First-principles data

## amorphous InGaO_x (In/Ga = 1/5), Ga atom (bonded to 6 O; 3.16 Å from the defect) at interstitial H (charge -1; as H on metal; nearest metals Ga at 1.5 Å, In at 2.2 Å, Ga at 2.7 Å, Ga at 3.1 Å and Ga at 3.2 Å)
LAK on r2SCAN geometries results
remark: such values missed their lab check; a learned potential made the glass; usually not the lowest form at this charge
C_Q(⁷¹Ga): -14.5 MHz

## am-Ga₂O₃, Ga atom (bonded to 4 O; 3.68 Å from the defect) at interstitial H (charge -1; as H on metal; nearest metals Ga at 1.6 Å, Ga at 2.0 Å, Ga at 3.1 Å, Ga at 3.6 Å and Ga at 3.6 Å)
r2SCAN meta-GGA results
remark: such values missed their lab check; a learned potential made the glass; usually not the lowest form at this charge
C_Q(⁷¹Ga): -17.7 MHz
electric-field-gradient (EFG) asymmetry η: 0.36

## amorphous InGaO_x (In/Ga = 1/1), Ga atom (bonded to 6 O; 3.42 Å from the defect) at an O vacancy (charge +2; the missing O was bonded to 4 In; nearest metals In at 2.1 Å, In at 2.2 Å, In at 2.2 Å, In at 2.2 Å and Ga at 3.4 Å)
LAK on r2SCAN geometries results
remark: such values missed their lab check; a learned potential made the glass
C_Q(⁷¹Ga): 12.3 MHz

## amorphous GaZnO_x (Ga/Zn = 5/1), Ga atom (bonded to 4 O; to 5 O without the defect; 3.74 Å from the defect) at an O vacancy holding one H (charge +1; as H on metal; the missing O was bonded to 3 Ga; nearest metals Ga at 1.8 Å, Ga at 2.3 Å, Ga at 3.1 Å, Zn at 3.1 Å and Ga at 3.5 Å)
LAK on r2SCAN geometries results
remark: such values missed their lab check; a learned potential made the glass
C_Q(⁷¹Ga): 23.0 MHz

## amorphous GaZnO_x (Ga/Zn = 2/1), Ga atom (bonded to 4 O; 3.34 Å from the defect) at an O vacancy holding two H (charge 0; as two H on metals; the missing O was bonded to 2 Ga and 2 Zn; nearest metals Zn at 1.7 Å, Ga at 2.0 Å, Ga at 2.2 Å, Zn at 2.4 Å and Zn at 3.5 Å)
HSE06 on r2SCAN geometries results
remark: such values missed their lab check; a learned potential made the glass
C_Q(⁷¹Ga): 25.9 MHz

## amorphous InGaO_x (In/Ga = 1/2), Ga atom (bonded to 4 O; 3.70 Å from the defect) at an O vacancy holding one H (charge -1; as H on metal; the missing O was bonded to 3 Ga; nearest metals Ga at 1.9 Å, Ga at 2.1 Å, Ga at 2.4 Å, Ga at 2.7 Å and Ga at 3.4 Å)
LAK on r2SCAN geometries results
remark: such values missed their lab check; a learned potential made the glass; it may ionize in a larger cell; metals trap two of the electrons, and in HSE06 such forms are almost never as stable as charge +1
C_Q(⁷¹Ga): -11.3 MHz

## amorphous 3:2:1 indium-gallium-zinc oxide, Ga atom (bonded to 5 O; 3.89 Å from the defect) at an O vacancy holding one H (charge -1; as H on metal; the missing O was bonded to 1 In, 1 Ga and 1 Zn; nearest metals In at 1.9 Å, Ga at 2.0 Å, Zn at 2.4 Å, In at 2.5 Å and Ga at 3.0 Å)
LAK on r2SCAN geometries results
remark: such values missed their lab check; a learned potential made the glass; it may ionize in a larger cell; metals trap two of the electrons, and in HSE06 such forms are almost never as stable as charge +1; includes a lasting rearrangement of the glass
C_Q(⁷¹Ga): -22.4 MHz

## amorphous 1:4:1 indium-gallium-zinc oxide, Ga atom (bonded to 5 O; to 4 O without the defect; 2.74 Å from the defect) at an O vacancy (charge +2; the missing O was bonded to 1 In, 1 Ga and 1 Zn; nearest metals Zn at 2.2 Å, In at 2.4 Å, Ga at 2.7 Å, Ga at 3.2 Å and Ga at 3.8 Å)
LAK on r2SCAN geometries results
remark: such values missed their lab check; a learned potential made the glass
C_Q(⁷¹Ga): 23.3 MHz

## amorphous Ga-Zn oxide (Ga:Zn = 1:1), Ga atom (bonded to 4 O; 3.72 Å from the defect) at an O vacancy (charge +2; the missing O was bonded to 2 Ga and 1 Zn; nearest metals Ga at 2.0 Å, Ga at 2.4 Å, Zn at 2.7 Å, Ga at 3.5 Å and Ga at 3.7 Å)
HSE06 on r2SCAN geometries results
remark: such values missed their lab check; a learned potential made the glass
C_Q(⁷¹Ga): 13.9 MHz

## amorphous In-Ga-Zn oxide (In:Ga:Zn = 1:2:1), Ga atom (bonded to 4 O; 3.97 Å from the defect) at an O vacancy holding one H (charge -1; as H on metal; the missing O was bonded to 1 In and 2 Ga; nearest metals Ga at 1.9 Å, In at 2.0 Å, Ga at 2.5 Å, Zn at 2.7 Å and In at 3.1 Å)
r2SCAN meta-GGA results
remark: such values missed their lab check; a learned potential made the glass; metals trap two of the electrons, and in HSE06 such forms are almost never as stable as charge +1; includes a lasting rearrangement of the glass; the sign means little, as η is near 1
C_Q(⁷¹Ga): -17.8 MHz
electric-field-gradient (EFG) asymmetry η: 0.94

## amorphous 2:3:1 indium-gallium-zinc oxide, Ga atom (bonded to 4 O; 3.73 Å from the defect) at an O vacancy (charge 0; the missing O was bonded to 1 In and 2 Ga; nearest metals Ga at 1.7 Å, Ga at 1.8 Å, In at 2.6 Å, In at 3.2 Å and Zn at 3.5 Å)
HSE06 on r2SCAN geometries results
remark: such values missed their lab check; a learned potential made the glass
C_Q(⁷¹Ga): 16.5 MHz

## amorphous InGaO_x (In/Ga = 2/1), Ga atom (bonded to 4 O; 3.45 Å from the defect) at an O vacancy holding one H (charge +1; as H on metal; the missing O was bonded to 2 In and 2 Ga; nearest metals Ga at 1.8 Å, Ga at 2.6 Å, In at 2.7 Å, Ga at 3.5 Å and Ga at 3.5 Å)
LAK on r2SCAN geometries results
remark: such values missed their lab check; a learned potential made the glass; includes a lasting rearrangement of the glass
C_Q(⁷¹Ga): 14.7 MHz